When the (11-20) face of Sn2PdAu in P-3m1 (4.2 Å slab) is calculated with PBE, the DOS within ~0.2 eV of EF is 0.376 states/eV per atom.
When a free-standing 2D crystal of alpha-SnO (3L) is calculated with PBE+D3(BJ), the cleavage energy is 0.59 J m-2.